Zn₆S₂Se₃Te in P-4m2 by HISS -> calculated widest band gap in the vicinity of the Fermi level 2.518 eV, calculated HOMO-LUMO gap 2.518 eV
InSb in P3m1, Pd substituting for In, 1 in 18 by r2SCAN+rVV10 (remark: doubtful: it includes the strain energy of another functional's geometry) -> substitution energy 1.1 eV
Al₂In₃N₃As₂ in Cm, neutral indium monovacancy (V_In) (site 2 of 3), supercell of 30 atoms by r2SCAN meta-GGA -> mean radial displacement of the defect's first coordination shell (positive outward) 0.229 Å, largest displacement magnitude among host-lattice atoms 0.750 Å
Sn₂BaGe in I-42m by r2SCAN meta-GGA -> bulk modulus B 39 GPa
PdRhLaP₂, slab cut parallel to the (100) plane, about 8 Å thick, orientation given in the ordered crystal's axes, with yttrium in place of the outermost lanthanum by PBEsol+SOC -> work function Φ 4.4 eV
Sn₃Br₂I₄ in P-3m1, selenium replacing bromine (Se_Br), dopant: Se, 25% by HSE06 hybrid DFT -> calculated widest band gap in the vicinity of the Fermi level 0.953 eV, calculated HOMO-LUMO gap 0.143 eV, highest spin moment of any atom 0.384 μ_B
NbZr₂HfN₄ in R3m by GGA-PBEsol -> DOS within ~0.2 eV of EF 0.358 states/eV per atom, Voigt–Reuss–Hill shear modulus 162.9 GPa, Young's modulus (Voigt–Reuss–Hill average) 410.7 GPa, C11 488.1 GPa, C12 163.6 GPa, C13 207.4 GPa
Sn₂Zn₂P₃Sb in C2, selenium replacing antimony (Se_Sb), 1 in every 4 substituted by DFT-LDA -> calculated HOMO-LUMO gap 0.000 eV